Computed values

MACE-MPA-0 (machine-learned potential) gives MgHfPt4Zn2 [P4/mmm] (remark: without LO-TO splitting) a highest optical phonon frequency at Γ of 286 cm^-1.